Simulation summary

## LiAu3Ga3 (space group R-3), (11-20) surface
DFT (r2SCAN) results
surface energy: 0.72 J/m²

## In3Ce(211) (space group Pm-3m, #221)
DFT (r2SCAN) results
surface energy: 0.88 J/m²

## AlRu6Ti5(123) (space group Immm, #71)
DFT (r2SCAN) results
surface energy: 2.80 J/m²

## CaAl2Si2 (space group P-3m1), (10-11) surface
DFT (r2SCAN) results
surface energy: 0.70 J/m²

## SrSc2O4 (space group Pnma), (001) surface
DFT (r2SCAN) results
surface energy: 1.21 J/m²

## GdRh2 (space group Fd-3m), (311) surface
DFT (r2SCAN) results
surface energy: 1.86 J/m²

## sodalite-type Al6Ca4O13(100)
DFT (r2SCAN) results
surface energy: 1.69 J/m²

## SrAu2Zn9 (space group I41/amd), (110) surface
DFT (r2SCAN) results
surface energy: 1.00 J/m²

## InYBa2Se5(021) (space group Cmc21, #36)
r²SCAN+rVV10 results
remark: perhaps lowered by a distortion
surface energy: 0.65 J/m²

## GeTe3(011) (space group P1, #1)
r²SCAN+rVV10 results
surface energy: 0.32 J/m²

## Pt2ErSi(201) (space group Pnma, #62)
DFT (r2SCAN) results
surface energy: 1.53 J/m²

## Hg2CdSe2S (space group Cm), (51-2) surface
r²SCAN+rVV10 results
surface energy: 0.38 J/m²

## Bi2SrO6(2-1-12) (space group P-31m, #162)
r²SCAN+rVV10 results
surface energy: 0.98 J/m²

## NiSi8As8S7 (space group P1), (01-1) surface, no spin
r²SCAN+rVV10 results
surface energy: 0.19 J/m²

## zircon-type LuVO4 (space group I41/amd), (310) surface
DFT (r2SCAN) results
surface energy: 0.85 J/m²

## NaTeF5(101) (space group Pnma, #62)
r²SCAN+rVV10 results
surface energy: 0.27 J/m²

## RuTeSe(100) (space group P213, #198)
r²SCAN+rVV10 results
surface energy: 1.21 J/m²

## AsTeSe4 (space group C2/m), (111) surface
r²SCAN+D4 results
surface energy: 0.23 J/m²

## Pt13B2(-112) (space group P-1, #2)
DFT (r2SCAN) results
surface energy: 1.29 J/m²

## AlScY(10-12) (space group P63/mmc, #194)
DFT (r2SCAN) results
surface energy: 1.20 J/m²

## La3O3Se(40-1) (space group C2/m, #12)
DFT (r2SCAN) results
surface energy: 0.67 J/m²

## Bi2O3 (space group Pccn), (100) surface
DFT (r2SCAN) results
surface energy: 0.21 J/m²

## Sr2PdSn6 (space group Cmce), (111) surface
DFT-PBEsol results
surface energy: 0.69 J/m²

## CoMg(311) (space group Fd-3m, #227)
DFT (r2SCAN) results
surface energy: 1.42 J/m²